Calculated properties

Cu2Si (space group Cmcm)
functional: PBEsol
remark: without LO-TO splitting
maximum zone-center phonon frequency (no LO-TO splitting): 298 cm^-1

AgCa2LiBr6 (space group R3, no. 146), +4.5% uniaxial strain along [1-100]
functional: PBEsol
remark: without LO-TO splitting
maximum zone-center phonon frequency (no LO-TO splitting): 239 cm^-1